{"compound": "TaTi2Co9", "space_group": "P-3m1, No. 164", "method": "DFT-HSE06", "atomic volume [Å³ per atom]": 11.2}
{"compound": "Ru", "system": "-3% uniaxial strain parallel to [11-20]", "measured": "unstrained Ru (hexagonal, P63/mmc): band gap 0 eV (a metal, no gap)", "method": "DFT-r2SCAN", "calculated band gap E_g [eV]": 0.00}